DFT results

We ran PBEsol+DMFT on V2AgGa (P4/mmm) and found that its max. long-lived d moment (PM state) is 0.579 Bohr magnetons, its largest instantaneous d-shell moment m_inst is 2.018 Bohr magnetons and its QP mass enhancement is 1.607.